{"compound": "NbMo3B4", "space_group": "#38", "method": "r2SCAN", "electrons per atom (filled shells, Nb 4d)": 4.1, "band centre from the Fermi level (filled shells, Nb 4d) [eV]": -3.70, "electrons per atom (filled shells, Mo 4d)": 5.1, "band centre from the Fermi level (filled shells, Mo 4d) [eV]": -3.63, "electrons per atom (filled shells, B 2p)": 2.4, "band centre from the Fermi level (filled shells, B 2p) [eV]": -5.19}
{"compound": "vanadium dioxyfluoride", "space_group": "#1", "method": "r2SCAN", "electrons per atom (filled shells, V 3d)": 2.8, "band centre from the valence band top (filled shells, V 3d) [eV]": -3.68, "electrons per atom (filled shells, O 2p)": 4.6, "band centre from the valence band top (filled shells, O 2p) [eV]": -2.54, "electrons per atom (filled shells, F 2p)": 5.5, "band centre from the valence band top (filled shells, F 2p) [eV]": -4.23}
{"compound": "Ca2Ge2Sb", "space_group": "#127", "method": "r2SCAN+rVV10", "electrons per atom (filled shells, Sb 5p)": 3.6, "band centre from the Fermi level (filled shells, Sb 5p) [eV]": -3.06}
{"compound": "C8H8DyNO9", "space_group": "#2", "method": "r2SCAN+rVV10", "electrons per atom (filled shells, C 2p)": 2.4, "band centre from the valence band top (filled shells, C 2p) [eV]": -5.62, "electrons per atom (filled shells, O 2p)": 4.8, "band centre from the valence band top (filled shells, O 2p) [eV]": -3.64}
{"compound": "α′-Ca(BH4)2", "space_group": "I-42d", "method": "r2SCAN", "electrons per atom (filled shells, B 2p)": 2.9, "band centre from the valence band top (filled shells, B 2p) [eV]": -0.95, "electrons per atom (filled shells, H 1s)": 1.0, "band centre from the valence band top (filled shells, H 1s) [eV]": -2.30}
{"compound": "Y2FeSi2", "space_group": "#12", "method": "r2SCAN", "electrons per atom (filled shells, Y 4d)": 2.2, "band centre from the Fermi level (filled shells, Y 4d) [eV]": -2.31, "electrons per atom (filled shells, Fe 3d)": 6.8, "band centre from the Fermi level (filled shells, Fe 3d) [eV]": -2.47, "electrons per atom (filled shells, Si 3p)": 3.1, "band centre from the Fermi level (filled shells, Si 3p) [eV]": -2.84}
{"compound": "Sr2GaAl", "space_group": "P21/m", "method": "r2SCAN", "electrons per atom (filled shells, Ga 4s)": 1.4, "band centre from the Fermi level (filled shells, Ga 4s) [eV]": -5.93, "electrons per atom (filled shells, Ga 4p)": 3.0, "band centre from the Fermi level (filled shells, Ga 4p) [eV]": -1.42, "electrons per atom (filled shells, Al 3p)": 2.8, "band centre from the Fermi level (filled shells, Al 3p) [eV]": -1.40}
{"compound": "La2NiPd3Al2", "space_group": "P3m1", "method": "r2SCAN", "electrons per atom (filled shells, Pd 4d)": 9.3, "band centre from the Fermi level (filled shells, Pd 4d) [eV]": -3.60, "electrons per atom (filled shells, Al 3p)": 2.1, "band centre from the Fermi level (filled shells, Al 3p) [eV]": -2.80}